Computed values

substrate-free HfO₂ film with a thickness of 6 cation layers, cut parallel to the (001) plane of the polar Pca21 crystal, polar axis c, at +3% biaxial strain, bare, faces named by its polarization as cut by r2SCAN on r2SCAN+rVV10 geometries (remark: not checked against measurements; the film left that phase as it relaxed, and what it became depends on the search) → excess energy per surface area (mean of both faces, relative to the equally strained crystal) 1.496 J/m², energy relative to the bulk monoclinic (P21/c) phase without strain 564.6 meV per cation, vacuum level at the polarization's positive face minus that at its negative face 0.00 eV
a free-standing (001) film of 6 cation layers cut from polar orthorhombic (Pca21) ZrO2, polar axis c, 1×2 cell, with 3 × (OH⁻ added on the positive face and H⁺ added on the negative face) per 53 Å² cell by r2SCAN on r2SCAN+rVV10 geometries (remark: not checked against measurements; includes the effect of the field from its faces' net charge) → excess energy per surface area (mean of both faces, relative to the crystal and free H2O at 0 K) 0.779 J/m², energy relative to the bulk monoclinic (P21/c) phase and free H2O at 0 K 266.3 meV per cation
substrate-free Hf₀.₅Zr₀.₅O₂ film with a thickness of 8 cation layers, cut parallel to the (011) plane of the polar Pca21 crystal, polar axis c, Hf and Zr in alternate planes, at +3% biaxial strain, bare, faces named by its polarization as cut by HSE06 on r2SCAN+rVV10 geometries (remark: not checked against measurements; the film left that phase as it relaxed, and what it became depends on the search) → excess energy per surface area (mean of both faces, relative to the equally strained crystal) 1.247 J/m², energy relative to the bulk monoclinic (P21/c) phase without strain 515.0 meV per cation, vacuum level at the polarization's positive face minus that at its negative face -0.01 eV
free-standing wurtzite (P6_3mc) GaN(0001) slab with 6 cation layers, bare by r2SCAN on r2SCAN+rVV10 geometries (remark: not checked against measurements; unsure, as the film's gap is nearly or fully closed in r2SCAN+rVV10; includes the effect of the field from its faces' net charge) → excess energy per surface area (mean of both faces, relative to the crystal) 3.296 J/m², energy relative to the bulk wurtzite (P63mc) phase 602.4 meV per cation
free-standing (10-11) film of 2 cation layers cut from hexagonal (P-3m1) La2O3, indexed on a 3.9 × 3.9 × 6.1 Å cell, bare by LDA on r2SCAN+rVV10 geometries (remark: not checked against measurements; the film left that phase as it relaxed, and what it became depends on the search) → excess energy per surface area (mean of both faces, relative to the crystal) 0.822 J/m², energy relative to the bulk hexagonal (P-3m1) phase 701.5 meV per cation, magnitude of the difference between its faces' vacuum levels 0.00 eV